crystal & space group & case & functional & remark & result \\
\hline
Al$_{2}$SiS & I-42d & - & r²SCAN & - & hole mass (harmonic mean over directions) 0.597 m_e \\
Bi$_{4}$Se$_{7}$S & Cm & - & r2SCAN+D3(BJ) & - & hole mass (harmonic mean over directions) 0.258 m_e; energy of mixing from BiSe2 and BiS2 in the C2/m structure 2.609 meV/atom \\
platinum disulfide & R-3m & sheet, 1 layer & SCAN & doubtful & hole mass (harmonic mean over directions) 0.782 m_e \\
Ga$_{2}$Se$_{3}$S$_{2}$ & Cm & - & PBEsol & doubtful & hole mass (harmonic mean over directions) 0.751 m_e \\